Calculated properties

The reaction Nb-O + H2S → Nb-SH + H-O of one molecule with one Nb-O bond in amorphous phase of Nb2O5 (at one typical 2.01 Å bond of the attacked NbO5 unit, leaving O shared by 2 Nb with a bond angle of 141°, molecule adjacent prior to reaction) was studied in r2SCAN+rVV10 (remark: a learned potential made the glass; other bonds change too), where its Bader charge on Nb at the site of attack equals 2.82 e, its AIM charge on the departing oxygen atom equals -1.13 e, its Bader charge of the sulfur from the molecule equals 0.12 e and its QTAIM charge of the transferred H atom equals 0.00 e.